Q: What does r²SCAN + T-matrix and Boltzmann transport give for F on N's site in BN (F-43m) (charge +1, 1 unpaired electron, no free-carrier scattering, 1e20 defects/cm³) (remark: this method missed its lab check on dopants that give free carriers; the defect's scattering is probably a little low; leaves out scattering by the defect's spin or reorientation; rough, as an atom is too loosely held to be harmonic)?
A: The lattice thermal conductivity κL at room temperature including only the force-constant perturbation of the defect is 315 W/(m K).

Q: What does PBEsol on HSE06 geometries give for the model's 14 Hf atoms bonded to six O in the amorphous HfO2 in a stack of bilayer of a-HfO2 on top of a-InGaZnO4 (remark: atoms' shifts narrowly missed their lab check; one small model of the interface; the frozen core made Hf's shifts 21% too large in test molecules)?
A: The average Hf 4f binding-energy shift in the initial-state approximation, referenced to the mean of the hafnium atoms inside the amorphous HfO2 is -0.09 eV, the lowest initial-state contribution to the hafnium 4f chemical shift from the mean peak position inside the amorphous HfO2 is -0.41 eV and the max initial-state ΔEB(Hf 4f) relative to the average EB inside the amorphous HfO2 is 0.47 eV.

Q: What does r2SCAN meta-GGA give for Ti on In's site in ZnInGaO4 (R3m) (ordered model, charge +1)?
A: The off-center displacement of Ti is 0.08 Å.

Q: What does PBEsol on HSE06 geometries give for an O vacancy (charge +2; 0.1 Å into the amorphous In3GaZn2O8 from the interface; nearest its centre are O at 1.6 Å, O at 1.7 Å and Ga at 1.9 Å) in a stack of bilayer of a-Al2O3 on top of a-In3GaZn2O8 (remark: atoms' shifts narrowly missed their lab check; one small model of the interface; includes a wider rearrangement of the stack; atoms move off their sites)?
A: The initial-state O 1s binding energy shift due to the defect, for a single atom 1.6 Å from the defect centre is 1.10 eV, the initial-state O 1s binding energy shift due to the defect, for a single atom 1.7 Å from the defect centre is 0.17 eV, the initial-state Ga 2p binding energy shift due to the defect, for a single atom 1.9 Å from the defect centre is 0.41 eV, the initial-state Al 2p binding energy shift due to the defect, for a single atom 1.9 Å from the defect centre is 0.84 eV, the initial-state In 3d binding energy shift due to the defect, for a single atom 2.2 Å from the defect centre is 0.05 eV and the initial-state O 1s binding energy shift due to the defect, for a single atom 2.4 Å from the defect centre is 0.77 eV.

Q: What does HSE06 (partly with r²SCAN force constants) + T-matrix and Boltzmann transport give for a Ni-for-Al substitution (Ni_Al) in sapphire (Al2O3) (charge +1, no free-carrier scattering, 1e20 defects/cm³) (remark: the same calculation in r2SCAN missed its lab check on dopants that give free carriers; the defect's scattering is probably a little low)?
A: The 300 K lattice thermal conductivity k⊥c is 33.6 W/(m K) and the c-axis lattice thermal conductivity κL at room temperature is 35.2 W/(m K).

Q: What does transition-state theory with Eckart tunneling on PBE0-D3(BJ)//ωB97X-D3(BJ) give for the gas-phase protolysis Ir(EtCp)(cod) + HI → Ir(cod)I + EtCpH (EtCpH: 1-ethylcyclopentadiene, cod: 1,5-cyclooctadiene) (remark: the same calculation in ωB97M-V missed its lab check on rates)?
A: The log₁₀[k∞(100 °C)/(cm³ molec⁻¹ s⁻¹)] is -21.4, the log₁₀[k∞(200 °C)/(cm³ molec⁻¹ s⁻¹)] is -19.8, the log₁₀[k∞(300 °C)/(cm³ molec⁻¹ s⁻¹)] is -18.8 and the log₁₀[k∞(400 °C)/(cm³ molec⁻¹ s⁻¹)] is -18.1.

Q: What does rev-vdW-DF2//r²SCAN+rVV10 give for the ligand transfer F* + BCl3 → Cl* + BFCl2, which hands Cl to a top Zr atom (originally bonded to 6 F; already with 2 Cl in place of as many F) on (100) surface of β-ZrF4 (1.54 nm² cell) (remark: r2SCAN+rVV10 missed its lab check on barriers)?
A: The barrier height measured from the adsorbed state is 0.84 eV, the ETS relative to the separated reactants is 0.49 eV and the reverse reaction barrier with an intermediate as the initial state is 0.15 eV.

Q: What does ωB97X-D3(BJ) give for gaseous MoCp2⁻ (doublet, anion of: bis(cyclopentadienyl)molybdenum)?
A: The Hirshfeld charge on Mo is 0.29 e, the Hirshfeld charge per Cp ligand is -0.65 e, the Hirshfeld spin population ρ_spin(Mo) is 0.84 and the Hirshfeld spin population on each cyclopentadienyl ligand is 0.08.

Q: What does ωB97M-V//ωB97X-D3(BJ) give for the gas-phase protolysis TaBr5 + CH3OH → Ta(CH3O)Br4 + HBr (remark: this method missed its lab check on transition metals' reaction enthalpies)?
A: The reaction enthalpy ΔHr (298 K) is -47.9 kJ/mol, the reaction Gibbs energy ΔrG at 100 °C and 1 bar is -49.7 kJ/mol, the reaction Gibbs energy ΔrG at 200 °C and 1 bar is -49.9 kJ/mol, the reaction Gibbs energy ΔrG at 300 °C and 1 bar is -50.2 kJ/mol and the reaction Gibbs energy ΔrG at 400 °C and 1 bar is -50.5 kJ/mol.

Task: estimate the harmonic transition-state theory on rev-vdW-DF2 result for SiClOC(CH3)(CHC(CH3)(O))(ads) → acac(ads) + SiCl(ads) on NiSi(111) (Ni/Si-terminated) (acac: acetylacetonate) (remark: this method missed its lab check on barriers; the barrier may be too low, as DFT didn't follow the whole path).
Answer: 200 °C forward rate constant, log10(k/s⁻¹) 7.7, 300 °C forward rate constant, log10(k/s⁻¹) 8.8, 400 °C forward rate constant, log10(k/s⁻¹) 9.6 and log10 of the reverse rate coefficient in s⁻¹ per surface site at 300 °C, for unit coverages of the reacting species 3.3

Q: What does transition-state theory on r²SCAN+rVV10 give for the reaction HfCp(NMe2)3 → Hf(C5H5)(NMe2)2* + NMe2* (HfCp(NMe2)3 = (cyclopentadienyl)tris(dimethylamido)hafnium) at a full inhibitor layer of hexafluoroacetylacetone (enol) (bound by Hhfac → C5HO2F6* + ½ H2; 2.7 per nm²) on bare Cu(111) (1.48 nm² cell, gas at 10 Pa) (remark: not checked against measurements; from a constrained structure, not a true saddle; the final products' energy is unknown; the inhibitors move aside, over an unknown barrier; with estimated vibrations)?
A: The log10 of the site-normalised net rate (s⁻¹) at 150 °C, parallel reactions not considered is -29.8, the log10 of the site-normalised net rate (s⁻¹) at 250 °C, parallel reactions not considered is -25.2 and the log10 of the site-normalised net rate (s⁻¹) at 350 °C, parallel reactions not considered is -22.0.

Task: estimate the HSE06 on r²SCAN+rVV10 geometries result for wurtzite GaN with Sc on 25% of the cation sites ((0001) film at +3% biaxial strain, one quasi-random Ga36Sc12N48 cell, uniform polarization reversal through the layered hexagonal structure).
Answer: theoretical Eg (at the transition state) 2.9 eV